Simulation summary

monoclinic EuHPO4 in P21/c / HSE06 / theoretical E_g (direct) 2.98 eV
hexagonal zirconium cobalt phosphide Zr6CoP2 in P-62m / r2SCAN / average volume per atom 19 Å3/atom
monoclinic Ba-Sr-Ca compound BaSr4Ca2 in C2/m / r2SCAN / single-crystal elastic constant C11 14.7 GPa / single-crystal elastic constant C12 11.8 GPa / single-crystal elastic constant C13 8.8 GPa / single-crystal elastic constant C22 22.1 GPa / single-crystal elastic constant C23 3.1 GPa / single-crystal elastic constant C33 24.4 GPa
orthorhombic potassium plutonium fluoride K2PuF6 in Immm / r2SCAN / magnetic moment on the plutonium atom 3.54 μB
trigonal francium thallium bromide FrTl3Br8 in P-3m1 / r2SCAN+rVV10 / effective mass of holes in the a–b plane 6.5 m_e / m*_h,∥c 29 m_e
Li4RhPdTl2 in P-4m2 / r2SCAN / width of the hyperbolic region 0.00 eV / ⟨ε_2^inter⟩ (800–2500 nm) 33
orthorhombic Cu-Au-Zn compound Cu8AuZn4 in Pmm2 / r2SCAN / average volume per atom 13 Å3/atom
monoclinic Ca3Ge2Si2 in C2/m / r2SCAN / real part of the dielectric function at 633 nm 7.1 / ε_2 at 633 nm 12